Compound	Space group	Case	Theory	Remark	Result
SiP2O7	P63/m	Si vacancy	r2SCAN with HSE06 band edges	-	trap level E<sub>t</sub> − E<sub>v</sub> (2+/+) 0.45 eV; trap depth E<sub>c</sub> − E<sub>t</sub> (2+/+) 7.74 eV; trap level E<sub>t</sub> − E<sub>v</sub> (+/0) 1.61 eV; trap depth E<sub>c</sub> − E<sub>t</sub> (+/0) 6.57 eV; trap level E<sub>t</sub> − E<sub>v</sub> (0/−) 2.46 eV; trap depth E<sub>c</sub> − E<sub>t</sub> (0/−) 5.72 eV
MgZrN2	I41/amd	interstitial Zr	DD-RSH-CAM	further charges may be stable	trap level E<sub>t</sub> − E<sub>v</sub> (+/0) 1.75 eV; trap depth E<sub>c</sub> − E<sub>t</sub> (+/0) 0.00 eV
CaAg<sub>0.5</sub>Pt<sub>0.5</sub>Sb	Pnma, no. 62	random-alloy phase	r²SCAN	-	cell volume per atom 23.6 Å3/atom
Al<sub>3</sub>GaO<sub>6</sub>	R-3, no. 148	-	r²SCAN	-	energy above the convex hull 13 meV per atom; E<sub>coh</sub> 6.06 eV atom⁻¹; mass per unit volume 4.66 g/cm3
GaO	P4<sub>1</sub>2<sub>1</sub>2, no. 92	H interstitial (H<sub>i</sub>)	HSE06	-	trap level E<sub>t</sub> − E<sub>v</sub> (+/−) 2.91 eV; trap depth E<sub>c</sub> − E<sub>t</sub> (+/−) 1.96 eV
ZnMg<sub>2</sub>Te<sub>3</sub>	Cc, no. 9	Mg vacancy (V<sub>Mg</sub>), site 4a at 0 0.08 0	r2SCAN+rVV10 with HSE06 band edges	-	trap level E<sub>t</sub> − E<sub>v</sub> (−/2−) 1.36 eV; trap depth E<sub>c</sub> − E<sub>t</sub> (−/2−) 1.57 eV
K<sub>2</sub>Rb<sub>2</sub>OI<sub>2</sub>	I4/mmm, no. 139	F substituting for O (F<sub>O</sub>), in the growth that favours it most	r2SCAN+rVV10 with HSE06 band edges	further charges may be stable	formation energy ΔE<sub>f</sub> with the Fermi level at the center of the bandgap -0.38 eV
W<sub>2</sub>Rb<sub>3</sub>Cl<sub>9</sub> (0001)	P6<sub>3</sub>/mmc, no. 194	terminated by Rb over 3 Cl	r2SCAN+U+rVV10	-	average surface stress (f<sub>xx</sub> + f<sub>yy</sub>)/2 (positive in tension) 0.1 N/m
BaMgO2	P4/nmm	K on Ba's site, in the growth that favours it most	r2SCAN with HSE06 band edges	further charges may be stable	formation energy E<sub>f</sub> of the defect with charge +1 for a Fermi level at the top of the valence band 1.16 eV; formation energy E<sub>f</sub> of the defect with charge 0 for a Fermi level at the top of the valence band 0.55 eV; formation energy E<sub>f</sub> of the defect with charge -1 for a Fermi level at the top of the valence band 1.46 eV
2H-SnS2	P-3m1	S migration by the vacancy mechanism, charge: -2, path: the easiest that leads in all three directions	r2SCAN+rVV10 on a learned potential's paths	-	migration energy for three-dimensional diffusion 2.11 eV
Li<sub>6</sub>HoB<sub>3</sub>O<sub>9</sub>	P2<sub>1</sub>/c, no. 14	N substituting for O (N<sub>O</sub>), site 4e at 0.35 0.69 0.16, in the growth that favours it most	r2SCAN with HSE06 band edges	-	formation energy ΔE<sub>f</sub> with the Fermi level at the center of the bandgap 1.85 eV
Si	-	Ta<sub>i</sub> diffusion, diamond-cubic, q=0, unpaired electrons: 1	r²SCAN	If the spin changes on the way, to 3 unpaired electrons, the barrier in r2SCAN could be as low as 2.43 eV; If the spin changes on the way, to 3 unpaired electrons, the barrier in HSE06 could be as low as 2.36 eV	migration energy for three-dimensional diffusion 2.57 eV